Q: What does DFT (PBEsol) give for LiVF4 [I4_1md]?
A: The unit-cell parameter a is 6.508 Å, the c lattice constant is 6.064 Å, the density is 3.462 g/cm3 and the average distance from each atom to its closest neighbor is 1.918 Å.

Task: estimate the DFT (PBE) result for ZrTiN2 [P4/mmm] (+3% uniaxial strain along [001], other dimensions held) (remark: without LO-TO splitting).
Answer: highest optical phonon frequency at Γ 544 1/cm

Task: estimate the r2SCAN meta-GGA result for VMn2Al [P42/mmc] (remark: doubtful).
Answer: average DOS within approximately ±0.4 eV of the Fermi level 0.577 states/eV per atom and largest local magnetic moment (spin contribution) 2.609 Bohr magnetons
In the lab, VMn2Al (L21, Fm-3m) shows an ordered moment of 1.5 μB (for Mn, 298 K, neutron powder diffraction).

Task: estimate the r2SCAN meta-GGA result for Pt3PdGe4 [Pm] (+2% uniaxial strain along [010]).
Answer: unit-cell parameter a 5.722 Å, b lattice parameter 3.759 Å, c lattice constant 6.125 Å, density 12.38 g/cm3, average distance from each atom to its closest neighbor 2.484 Å and minimum first-shell coordination distance d_min of Pd 2.483 Å

Q: What does r2SCAN meta-GGA give for NaCl-type CsBr?
A: The density is 3.602 g/cm3, the average distance from each atom to its closest neighbor is 3.661 Å, the unit-cell parameter a is 7.321 Å and the average of the 6 shortest interatomic distances from the Br site is 3.661 Å.
In the lab, it shows a = 7.23 Å (β, rock-salt). In the lab, CsBr (phase not stated) shows a density of 4.44 g/cm³ (cubic).

Q: What does r2SCAN meta-GGA give for AuZn [Pm-3m] (on the lattice of CuZn)?
A: The bulk modulus is 393 GPa.

Task: estimate the DFT (PBE) result for Na3CuI4 [R-3m] (on the lattice of Ag3CuI4).
Answer: average distance from each atom to its closest neighbor 3.000 Å and average of the 6 shortest interatomic distances from the Na site 3.083 Å

Task: estimate the DFT (PBE) result for NiCo2Al2 [P3m1] (remark: doubtful).
Answer: average volume per atom 13.2 Å³ per atom